According to LAK, ordered Ta0.5Nb0.5As2 (P2/m) (1/1 superlattice) has a formation energy from the elements of -0.5 eV atom⁻¹.

At the PBEsol level, Rb2Al2AsP (P2/m) (1/1 superlattice) shows a formation energy from the elements of -0.4 eV atom⁻¹.